triclinic Ba<sub>2</sub>LiAgHfS<sub>5</sub> in No. 2
functional: mBEEF
remark: doubtful: it includes the strain energy of another functional's geometry
alloy formation enthalpy from the C2/m parent compounds Ba<sub>2</sub>Li<sub>2</sub>HfS<sub>5</sub> and Ba<sub>2</sub>Ag<sub>2</sub>HfS<sub>5</sub>: -2.728 meV atom⁻¹

triclinic Ba<sub>4</sub>Li<sub>3</sub>AgHf<sub>2</sub>S<sub>10</sub> in No. 1
functional: r²SCAN
remark: doubtful: it includes the strain energy of another functional's geometry
alloy formation enthalpy from the C2/m parent compounds Ba<sub>2</sub>Li<sub>2</sub>HfS<sub>5</sub> and Ba<sub>2</sub>Ag<sub>2</sub>HfS<sub>5</sub>: 2.416 meV atom⁻¹